Simulation summary

Rb4TlI5 in Immm by HSE06 hybrid DFT => calculated direct gap Eg^dir 4.17 eV, calculated band gap in the presence of spin-orbit coupling 3.59 eV, calculated min. direct gap (incl. SOC) 3.63 eV
Y₅NS₄ in I4/mmm, no. 139 by r2SCAN meta-GGA => worst-axis resistivity scaling figure of merit ρ0 × λ 26.4 ×10⁻¹⁶ Ω m²
Y₂CuTiS₅ in Cmc2₁, no. 36 by r2SCAN meta-GGA => average Bader volume per Y atom 14.4 Å3, average Bader volume per Cu atom 11.9 Å3, average Bader volume per Ti atom 9.9 Å3, average Bader volume per S atom 23.6 Å3
AgSn₂Se₃S in R3̄m, no. 166 by r2SCAN+rVV10 => abs. cross section per particle volume (small sphere in water, 400–700 nm) 6.3 μm²/μm³, abs. cross section per particle volume (small sphere in water, 700–1350 nm) 3.2 μm²/μm³
Sc₂Rh₅B₂Sb in P4/mbm, no. 127 by r2SCAN meta-GGA => Fermi-level DOS projected onto Sc 3d orbitals (per eV per Sc atom) 0.27, Fermi-level DOS projected onto Rh 4d orbitals (per eV per Rh atom) 0.27, Fermi-level DOS projected onto B 2p orbitals (per eV per B atom) 0.11, Fermi-level DOS projected onto Sb 5s orbitals (per eV per Sb atom) 0.063, Fermi-level DOS projected onto Sb 5p orbitals (per eV per Sb atom) 0.16
alpha-KMo₂O₂(PO₄)(P₂O₇) by r2SCAN+U shifted to the HSE06 gap => n at 589 nm along the indicatrix axis 6° from the crystallographic c axis 1.74, refractive index (589 nm, nearly ⊥ bc plane) 1.77, refractive index nb at 589 nm 1.85
Ni₁₅Al₄Sn in P4/mmm, no. 123 by r2SCAN meta-GGA => Fermi-level DOS projected onto Ni 3d orbitals (per eV per Ni atom) 0.61, Fermi-level DOS projected onto Al 3p orbitals (per eV per Al atom) 0.13, Fermi-level DOS projected onto Sn 5s orbitals (per eV per Sn atom) 0.064, Fermi-level DOS projected onto Sn 5p orbitals (per eV per Sn atom) 0.16
AcZrSbO₆ in P3̄1c, no. 163 by r2SCAN meta-GGA => Vzz at the Sb nucleus 0.96 ×10²¹ V/m², antimony electric field gradient (EFG) asymmetry parameter 0.00, absolute value of eQV_zz/h at the antimony nucleus 12.6 MHz, frequency of the uppermost Sb NQR line 3.78 MHz, Vzz at the O nucleus 6.90 ×10²¹ V/m², oxygen electric field gradient (EFG) asymmetry parameter 0.21
YAgS₂ in P4̄2₁m, no. 113 by r2SCAN meta-GGA => bulk modulus K 71 GPa
Ni6Sb2P in P-62m by r2SCAN meta-GGA => Vzz at the Sb nucleus 10.8 ×10²¹ V/m², antimony electric field gradient (EFG) asymmetry parameter 0.00, absolute value of eQV_zz/h at the antimony nucleus 142 MHz, frequency of the uppermost Sb NQR line 42.7 MHz, Vzz at the P nucleus -1.08 ×10²¹ V/m², phosphorus electric field gradient (EFG) asymmetry parameter 0.00
Cu₃AuZn₃ in P1̄, no. 2 by r2SCAN meta-GGA => mean net atomic charge of Cu from Bader analysis -0.01 e, mean net atomic charge of Au from Bader analysis -0.80 e, mean net atomic charge of Zn from Bader analysis 0.28 e
LaPdAu₄ in P6̄m2, no. 187 by r2SCAN meta-GGA => interband contribution to ε2 at 0.5 eV 98, interband contribution to ε2 at 0.75 eV 59, interband contribution to ε2 at 1 eV 34, interband contribution to ε2 at 1.25 eV 21, interband contribution to ε2 at 1.5 eV 12, interband contribution to ε2 at 2 eV 13
C₂₆H₂₂N₂O₁₀S₂ in P1̄, no. 2 by r2SCAN+rVV10 => minimum hydrogen–oxygen bond distance d_min 0.99 Å, minimum hydrogen–nitrogen bond distance d_min 1.04 Å, minimum carbon–hydrogen bond distance d_min 1.08 Å, minimum carbon–oxygen bond distance d_min 1.22 Å, minimum C–C interatomic distance 1.35 Å, minimum oxygen–sulfur bond distance d_min 1.46 Å
Zr6RuSi2 in P-62m by r2SCAN meta-GGA => Fermi-level DOS projected onto Zr 4d orbitals (per eV per Zr atom) 1.23, Fermi-level DOS projected onto Ru 4d orbitals (per eV per Ru atom) 0.77, Fermi-level DOS projected onto Si 3p orbitals (per eV per Si atom) 0.35
La₃Pd₈Zn in R3m, no. 160 by r2SCAN meta-GGA => abs. cross section per particle volume (small sphere in water, 400–700 nm) 14 μm²/μm³, abs. cross section per particle volume (small sphere in water, 700–1350 nm) 4.7 μm²/μm³
BaCa2Ag2 in P21/m by r2SCAN meta-GGA => Fermi-level DOS projected onto Ba 5d orbitals (per eV per Ba atom) 1.01, Fermi-level DOS projected onto Ca 3d orbitals (per eV per Ca atom) 0.55, Fermi-level DOS projected onto Ag 4d orbitals (per eV per Ag atom) 0.022